Computed values

| Crystal | System | Theory | Remark | Ionization energy from the bulk VBM averaged over both surfaces [eV] |
|---|---|---|---|---|
| unsupported (011) nanosheet comprising 8 cationic layers of m-ZrO₂ (P21/c) | HF coverage of 1 per 38 Å² on each side | one-shot HSE06 on r2SCAN+rVV10 orbitals and geometries | this method missed its lab check; sensitive to the arrangement of H; the k-mesh can miss a band edge | 8.31 |
| unsupported (1̄01) nanosheet comprising 8 cationic layers of m-Hf₀.₅Zr₀.₅O₂ (P21/c) | alternately stacked Hf and Zr planes, 1 × (3 O removed, 2 N put in their place) per side per 35 Å² cell | r2SCAN+rVV10 | the same calculation in HSE06 missed its lab check; the k-mesh can miss a band edge | 6.97 |